First-principles data

At the r2SCAN+rVV10 level, the reaction SiH4(g) + Cl* → H* + SiH3Cl(g) (exchange with a surface group; the two bonds swap partners) at a surface Ge atom on Cl-covered Ge(001)-2×1 (2.56 nm² cell) (remark: not checked against measurements) shows an activation barrier relative to the adsorbed state of 1.23 eV, a relative energy of the transition state (zero = separated reactants) of 1.11 eV, a reverse activation energy from the adsorbed products of 1.49 eV and an energetic span δE, max(Ej − Ei) with state j after state i, desorption included of 1.23 eV.

According to HSE06-D3(BJ)//r2SCAN+rVV10, the etch step (*O)3SiF + Cl2(g) → (*O)2SiClF + *OCl (Cl2 breaking the Si-O back bond) on amorphous SiO2 with 4.1 OH per nm² (at the Si that starts bonded to F at 1.58, O at 1.60, O at 1.61 and O at 1.63 Å, whose 1.63 Å bond breaks, 1.45 nm² cell) (remark: r2SCAN+rVV10 missed its lab check on barriers; a lower path may exist; one patch of a glass that a learned potential made; one site of one small amorphous model; the reference surface relaxed to a lower form; the surface is metastable, as it has a lower form) has an activation barrier relative to the adsorbed reactants of 3.49 eV, a transition state energy ETS referenced to the free reactants of 3.04 eV, an Ea (reverse) of 2.41 eV and an overall forward barrier (maximum energy rise between any two states in reaction order) of 3.49 eV.

At the HSE06-D3(BJ)//r2SCAN+rVV10 level, the reaction H(g) + Cl* → HCl(g) (abstraction by a radical) at a surface Si atom on Cl-terminated Si(001)-(2×1) with one subsurface Ge atom directly below the reaction site (2.36 nm² surface cell) (remark: r2SCAN+rVV10 missed its lab check on barriers) shows an activation barrier relative to the adsorbed state of 0.36 eV, a relative energy of the transition state (zero = separated reactants) of 0.35 eV, a reverse activation energy from the adsorbed products of 0.89 eV and an energetic span δE, max(Ej − Ei) with state j after state i, desorption included of 0.36 eV.

At the rev-vdW-DF2//r2SCAN+rVV10 level, the reaction H2O(g) → OH* + H* (dissociative adsorption) at the two atoms of one dimer (bare Si and bare Si) on (2×1)-reconstructed Si(001) slab with the remaining surface sites capped by Cl atoms (2.36 nm² supercell) (remark: r2SCAN+rVV10 missed its lab check on barriers) shows an energy barrier relative to the adsorbed reactants of 0.48 eV, a transition state energy ETS referenced to the non-interacting reactants of -0.67 eV and an Ea (reverse) of 1.97 eV.

At the rev-vdW-DF2//r2SCAN+rVV10 level, the reaction O-H* + MoCl5 → O-MoCl4* + HCl at a full inhibitor layer of 3-hexyne (bound by hexyne + H* → C6H11*; 2.5 per nm²) on amorphous HfO2 with 6.7×10¹⁴ OH/cm² (1.19 nm² supercell) (remark: not checked against measurements; an unconfirmed saddle; one patch of a glass that a learned potential made; the adsorbed precursor is ionized, so this holds only at about one per cell) shows an activation energy from the adsorbed state of 1.02 eV.

According to RPBE//r2SCAN+rVV10, the reaction C3H7Si* → C3H7* + Si* at a full inhibitor layer of trichloro(propyl)silane (bound by Si(nPr)Cl3 → SiC3H7* + 3 Cl*; 2.0 per nm²) on clean Mo(110) (1.54 nm² supercell) (remark: r2SCAN+rVV10 missed its lab check on layers' densities and losses; other bonds change too) has an activation energy (E_act) of 2.24 eV.

At the r2SCAN+rVV10 level, the reaction C5H9O2* + H* → tBuCOOH at a full inhibitor layer of pivalic acid (bound by tBuCOOH + NH2* → C5H9O2* + NH3; 3.4 per nm²) on amorphous Si3N4 with surface densities of 4.3 NH2 and 4.3 NH per nm² (1.16 nm² supercell) (remark: this method missed its lab check on layers' densities and losses; a higher saddle may lie on the way; its edge-sharing tetrahedra may be unusually reactive; one patch of a glass that a learned potential made; the slab has a lower form) shows an activation energy (E_act) of 3.13 eV.

At the ωB97M-V//r2SCAN+rVV10 level, the reaction C4H10O3P* + H2 → BuPO3H2 + H* at a full inhibitor layer of butylphosphonic acid (bound by BuPO3H2 + OH* → PC4H10O3* + H2O; 5.4 per nm²) on amorphous Al2O3 with 7.2×10¹⁴ OH/cm² (1.11 nm² supercell) (remark: r2SCAN+rVV10 missed its lab check on layers' densities and losses; a higher saddle may lie on the way; one patch of a glass that a learned potential made; the reference surface relaxed to a lower form; the slab has a lower form) shows an activation energy from the adsorbed state of 2.04 eV and a ΔETS (vs. separated reactants) of 1.96 eV.

According to rev-vdW-DF2//r2SCAN+rVV10, the reaction O-H* + HfCpCl3 → O-HfCl3* + CpH (HfCpCl3 = trichloro(cyclopentadienyl)hafnium) on OH-terminated a-MoO3 (4.1 OH/nm²) as a model for molybdenum native oxide (1.46 nm² supercell) (remark: r2SCAN+rVV10 missed its lab check on barriers; one patch of a glass that a learned potential made) has an activation energy from the adsorbed state of 1.41 eV and a ΔETS (vs. separated reactants) of 0.46 eV.